{"formula": "TiNbPt6", "sg": "P4/mmm, #123", "xc": "r²SCAN", "ρph(300 K) in the ab plane [uOhm cm]": 45.58, "c-axis electron-phonon resistivity at 300 K [uOhm cm]": 62.60, "electron-phonon coupling parameter": 0.489, "electron mean free path at 300 K [nm]": 3.781}
{"formula": "D022 TaPt3", "sg": "I4/mmm, #139", "case": "lattice parameters set to VPt3 values", "xc": "GGA-PBEsol", "wavenumber of the lowest-lying optical phonon at the Brillouin zone centre (negative if imaginary) [cm^-1]": 145.6}